DFT results

| formula | space group | method | net magnetic moment μ [μB per atom] |
|---|---|---|---|
| N1 Ta1 | Pm, no. 6 | r²SCAN | 0.00 |
| Ni1 Te4 W1 | P21/m, no. 11 | r²SCAN+rVV10 | 0.00 |